DFT results

Crystal & Space group & Case & Functional & Remark & Result \\
\hline
C14 Laves phase Na2Ba & P63/mmc & W substituting for Na (site 1 of 2), 1 in 24 & PBEsol & - & density of states within about 0.4 eV of the Fermi level 0.917 states/eV per atom \\
CsCl-type IrAl & - & Ti$_\text{Al}$, on 1 of 16 sublattice sites & r²SCAN & doubtful: the average over energy may be far from the value at the Fermi level itself, and can even change the other way & density of states within about 0.4 eV of the Fermi level 0.423 states/eV per atom \\
orthorhombic intermetallic Sc$_6$Ag$_5$Cu & Immm & V$_\text{Sc}^{×}$ (next to 6 Ag, 2 Cu and 6 Sc), cell size N$_{atoms}$ = 24 & HSEsol & - & density of states within about 0.4 eV of the Fermi level 0.625 states/eV per atom \\
tetragonal intermetallic BaAuIn$_3$ & I4mm & - & WC & - & density of states within about 0.4 eV of the Fermi level 0.419 states/eV per atom \\
orthorhombic Y$_2$Ni$_4$ZnGe$_3$ (yttrium nickel zinc germanide) & C222 & - & r²SCAN & - & density of states within about 0.4 eV of the Fermi level 0.635 states/eV per atom \\
MnFe2Pt2Ni5 & C2/m & Co substituting for Fe, 1 in 6 & PBEsol & - & density of states within about 0.4 eV of the Fermi level 1.061 states/eV per atom; spin polarisation near the Fermi level -24.99 %; net spin moment of the cell 36.82 μB; largest spin moment on one atom 3.153 μB \\
monoclinic intermetallic Y$_2$Cu$_2$Ga & C2/m & Ga$_\text{Y}^{×}$, cell size N$_{atoms}$ = 35 & HSE06 & - & density of states within about 0.4 eV of the Fermi level 0.522 states/eV per atom \\
monoclinic SnHfNb$_2$S$_8$ (tin hafnium niobium sulfide) & P2/m & - & rev-vdW-DF2 & - & density of states within about 0.4 eV of the Fermi level 0.426 states/eV per atom \\
rhombohedral AgSn$_2$Sb (silver tin antimonide) & R$\bar{3}$m & Bi$_\text{Sn}$, on 1 of 14 sublattice sites & PBEsol & - & density of states within about 0.4 eV of the Fermi level 0.447 states/eV per atom \\
orthorhombic intermetallic NiPt$_2$AgCu$_4$ & Pmm2 & - & PBEsol & - & density of states within about 0.4 eV of the Fermi level 0.712 states/eV per atom; shear modulus (Hill average) 58.52 GPa; Young's modulus (Hill average) 159.3 GPa; highest zone-centre vibration of the computed cell 258.7 cm⁻¹; energy of mixing from Ni3AgCu4 and Pt3AgCu4 in the Pmm2 structure -10.29 meV/atom; Poisson's ratio (Hill average) 0.361 \\
orthorhombic ScIn$_2$S$_4$ (scandium indium sulfide) & Imma & Sc$_\text{i}^{×}$, cell size N$_{atoms}$ = 28 & r2SCAN+SOC & - & density of states within about 0.4 eV of the Fermi level 0.225 states/eV per atom \\
orthorhombic intermetallic NbMoCo$_5$Al & Amm2 & - & HSE06 & - & density of states within about 0.4 eV of the Fermi level 0.493 states/eV per atom \\
orthorhombic intermetallic Ba$_5$Au$_2$Ga & Fmmm & - & BEEF-vdW & - & density of states within about 0.4 eV of the Fermi level 1.047 states/eV per atom \\
rhombohedral La$_2$FePdO$_6$ (lanthanum iron palladium oxide) & R$\bar{3}$ & - & PBEsol & not the ground state & density of states within about 0.4 eV of the Fermi level 0.370 states/eV per atom; spin polarisation near the Fermi level -46.41 %; largest spin moment on one atom 2.816 μB \\
trigonal W$_3$SnS$_7$Se & P3m1 & F$_\text{i}^{×}$, cell size N$_{atoms}$ = 36 & rev-vdW-DF2 & - & density of states within about 0.4 eV of the Fermi level 0.143 states/eV per atom \\
cubic Ti$_3$HfCN$_3$ & Pm$\bar{3}$m & - & HSE06 & - & density of states within about 0.4 eV of the Fermi level 0.315 states/eV per atom \\
trigonal Sn$_5$C$_3$Ge$_2$ & P3m1 & V$_\text{Sn}^{×}$ (site 5 of 5), cell size N$_{atoms}$ = 30 & optB88-vdW & - & density of states within about 0.4 eV of the Fermi level 0.188 states/eV per atom \\
trigonal intermetallic Ti$_2$Ni$_3$CuAl$_2$ & P3m1 & - & HISS & - & density of states within about 0.4 eV of the Fermi level 0.331 states/eV per atom \\
Sc4BBrCl4 & C2/m & neutral B-on-Cl antisite (4-fold site), 30-atom cell & HSE06 & - & density of states within about 0.4 eV of the Fermi level 0.251 states/eV per atom \\
tetragonal ZrNi$_4$P$_2$ (zirconium nickel phosphide) & P4$_2$/mnm & - & rev-vdW-DF2 & doubtful: the average over energy may be far from the value at the Fermi level itself, and can even change the other way & density of states within about 0.4 eV of the Fermi level 0.709 states/eV per atom \\
tetragonal titanium trialuminide & I4/mmm & Hg$_\text{Al}$ (site 1 of 5), dopant: Hg, 4.17% & HSE06 & - & density of states within about 0.4 eV of the Fermi level 0.316 states/eV per atom \\
monoclinic TiVSi$_4$ (titanium vanadium silicide) & C2/m & - & r²SCAN & - & density of states within about 0.4 eV of the Fermi level 0.418 states/eV per atom \\
Nb2MoSi2 & P4/mbm & - & LAK & - & density of states within about 0.4 eV of the Fermi level 0.548 states/eV per atom \\
tetragonal Zr$_4$GaSb (zirconium gallium antimonide) & P4/mcc & H$_\text{i}^{×}$, cell size N$_{atoms}$ = 24 & r²SCAN & - & density of states within about 0.4 eV of the Fermi level 0.568 states/eV per atom \\